Simulation summary

[DFT-LDA] InGa3S4, 2D sheet (remark: doubtful): E_vac − E_CBM = 4.36 eV
[r²SCAN+rVV10] AgGaSSe (010) surface (space group Cc), 12.3 Å film: E_vac − E_CBM = 4.27 eV
[r²SCAN] Si2GeSn (11-20) surface (space group P3m1), 8.1 Å film, hydrogen-capped: E_vac − E_CBM = 3.20 eV
[DFT-LDA] CrSiTe3 (space group R-3), sheet, 2 layers: E_vac − E_CBM = 4.75 eV